DFT results

| Formula | Symmetry | System | Theory | Result |
|---|---|---|---|---|
| NaAgCu2O4 | C2/m | - | HSE06 | calculated band gap 1.01 eV |
| Cs3CrO4F | I4/mcm | compare: mixture | GGA-PBEsol | volume in PBEsol 21.25 Å³ per atom; formation energy in PBEsol -2.214 eV per atom |
| Heusler Pd2TiIn | - | - | PBEsol+DMFT at 600 K with a fixed double counting | magnetic ions' share of the states at the poorer edge of the gap by DMFT, taken as 0 if there is no gap or a wide band sets it 0.0 % |
| Mn2HgPo4 | Fd-3m | - | r²SCAN | largest atomic moment 4.23 μB; magnetisation 0.41 T; size of the spin polarisation at Fermi level 95 %; lead of parallel spins over the best other order 67 meV per magnetic atom |